Calculated properties

| Crystal | Symmetry | System | Theory | Remark | Result |
|---|---|---|---|---|---|
| tetragonal Cr3Si4 | I4/mmm, #139 | gallium-on-silicon substitution (next to 6 Cr and 4 Si), 1 in 20 | MS-PBEl | - | electronic DOS in a window of about ±0.4 eV centered on the Fermi energy 0.348 states/eV per atom |
| hexagonal Ti4InGeN2 | P-6m2, #187 | - | r2SCAN+rVV10 | - | electronic DOS in a window of about ±0.4 eV centered on the Fermi energy 0.518 states/eV per atom |
| monoclinic Ti3C2O | C2/m, #12 | - | r2SCAN+D3(BJ)-ATM | - | electronic DOS in a window of about ±0.4 eV centered on the Fermi energy 0.330 states/eV per atom |
| Ta3NiS6 | P6322 | Mn substituting for Ni, 1 in 4 | PBEsol | - | electronic DOS in a window of about ±0.4 eV centered on the Fermi energy 0.485 states/eV per atom; spin polarization P close to the Fermi level 0.03 % |
| trigonal Ba3NbFe2O9 | P-3m1, #164 | - | r2SCAN-L | - | electronic DOS in a window of about ±0.4 eV centered on the Fermi energy 0.236 states/eV per atom; spin polarization P close to the Fermi level -43.25 %; largest single-site spin moment (m_max) 3.153 Bohr magnetons |
| TiMo2RuN4 | P-3m1 | - | r2SCAN | - | electronic DOS in a window of about ±0.4 eV centered on the Fermi energy 0.606 states/eV per atom |
| triclinic Ti2Ta4Nb | P-1, #2 | neutral antisite tantalum on the niobium sublattice, 35-atom cell | PBEsol | - | electronic DOS in a window of about ±0.4 eV centered on the Fermi energy 1.442 states/eV per atom |
| Fe2Co2Pd4AsP3 | Fmm2 | - | r2SCAN | - | electronic DOS in a window of about ±0.4 eV centered on the Fermi energy 0.589 states/eV per atom; VRH shear modulus G 58.06 GPa; Young's modulus (Voigt–Reuss–Hill average) 157.5 GPa; excess enthalpy over a mechanical mixture of P-4m2 FeCoPd2P2 and P-4m2 FeCoPd2As2 14.56 meV per atom; Poisson's ratio from the Hill-averaged bulk and shear moduli 0.356; longitudinal sound velocity vl (polycrystalline) 5.419 km/s |
| Nb2Te | C2/m | - | r2SCAN-L | - | electronic DOS in a window of about ±0.4 eV centered on the Fermi energy 0.626 states/eV per atom |
| tetragonal BaSrFe2O6 | P4/mmm, #123 | neutral vacancy on the barium sublattice, 40-atom cell | r2SCAN | - | electronic DOS in a window of about ±0.4 eV centered on the Fermi energy 0.258 states/eV per atom; spin polarization P close to the Fermi level -13.20 %; largest single-site spin moment (m_max) 3.302 Bohr magnetons |
| Sn2Si3 | Cm | - | PBEsol | - | electronic DOS in a window of about ±0.4 eV centered on the Fermi energy 0.106 states/eV per atom |
| monoclinic Mg3Tl4Al2 | C2/m, #12 | - | BEEF-vdW | - | electronic DOS in a window of about ±0.4 eV centered on the Fermi energy 0.404 states/eV per atom |
| monoclinic Ta3NbMoS10 | Cm, #8 | chlorine-on-sulfur substitution (site 7 of 10), 1 in 30 | HISS | doubtful: the average over energy may be far from the value at the Fermi level itself, and can even change the other way | electronic DOS in a window of about ±0.4 eV centered on the Fermi energy 0.427 states/eV per atom |
| Sr2Au4CuSi3 | P-4m2 | neutral Cu-on-Au antisite (site 1 of 3), 30-atom cell | r2SCAN | - | electronic DOS in a window of about ±0.4 eV centered on the Fermi energy 0.332 states/eV per atom |
| tetragonal MgScZr | P4/nmm, #129 | neutral antisite zirconium on the scandium sublattice, 24-atom cell | OFR2 | - | electronic DOS in a window of about ±0.4 eV centered on the Fermi energy 0.955 states/eV per atom |
| orthorhombic TaMoS3Te | Imm2, #44 | - | r2SCAN | - | electronic DOS in a window of about ±0.4 eV centered on the Fermi energy 0.304 states/eV per atom |
| Hf5Ge3 | P63/mcm | Sc substituting for Hf (8-fold site), 1 in 20 | HSE06 | - | electronic DOS in a window of about ±0.4 eV centered on the Fermi energy 0.368 states/eV per atom |
| ZrPd6Bi | P4/mmm | Cd substituting for Bi, 1 in 4 | HSE06 | - | electronic DOS in a window of about ±0.4 eV centered on the Fermi energy 0.236 states/eV per atom |
| fluorite-type cobalt disilicide | Fm-3m, #225 | - | HSEsol | - | electronic DOS in a window of about ±0.4 eV centered on the Fermi energy 0.213 states/eV per atom |
| Ni2Al5 | C2/c | - | HSE03 | - | electronic DOS in a window of about ±0.4 eV centered on the Fermi energy 0.251 states/eV per atom |
| orthorhombic VPt5Ni6 | Immm, #71 | - | TM | - | electronic DOS in a window of about ±0.4 eV centered on the Fermi energy 1.348 states/eV per atom |
| rhombohedral Sc2Fe3Ir | R-3m, #166 | neutral antisite scandium on the iron sublattice, 24-atom cell | r2SCAN | - | electronic DOS in a window of about ±0.4 eV centered on the Fermi energy 0.529 states/eV per atom; spin polarization P close to the Fermi level -15.92 %; total magnetic moment per cell 21.87 Bohr magnetons; largest single-site spin moment (m_max) 2.700 Bohr magnetons |
| trigonal BaSbAs | P3m1, #156 | silicon-on-arsenic substitution, 1 in 9 | MVS | - | electronic DOS in a window of about ±0.4 eV centered on the Fermi energy 0.319 states/eV per atom |
| trigonal Ni3AuInBi | P3m1, #156 | - | r2SCAN | - | electronic DOS in a window of about ±0.4 eV centered on the Fermi energy 0.540 states/eV per atom |